First-principles data

At the vdW-DF2 level, a (001)-oriented film of Ca3Mg2In2 (thickness: approx. 10 Å, indexing: ordered cell, substitution: Sr for outermost Ca) shows a WF of 2.8 eV.
At the vdW-DF2 level, the (100) face of Y5Fe2 (space group C2/c) (film 7.7 angstroms in thickness) shows a WF of 3.0 eV.